First-principles data

Formula & Symmetry & Case & Functional & Remark & Specific surface energy [J/m²] \\
\hline
CaIrSn$_3$ & #107 & (100) face, 7.1 Å thick film & HSE06 & doubtful: it includes the strain energy of another functional's geometry & 0.76 \\
Sc2SiS & R-3m & (11-20) surface, 5.5 Å film & LDA & doubtful: it includes the strain energy of another functional's geometry & 1.71 \\